Simulation summary

[DFT-LDA] monoclinic Y₂GaAlN₄ (yttrium gallium aluminum nitride) (P2/m): V/N = 11.3 Å³/atom
[GW (G0W0 from PBE)] hexagonal sodium antimonide (P6₃/mmc): computed E_gap = 1.05 eV [expt.: band gap = 1.1 eV (hexagonal, Na3As type, n-type)]
[EAM (force field)] tetragonal Ti-Co-Cu compound TiCoCu₂ (P4mm) (remark: doubtful: it relaxed to a cell whose proportions differ from the given one's by over 8%): V/N = 13.2 Å³/atom
[HSE06@PBE] Ba3ZrSn2O9 (Pmmm), on the lattice of Pb3ZrSn2O9: computed lowest direct bandgap = 3.780 eV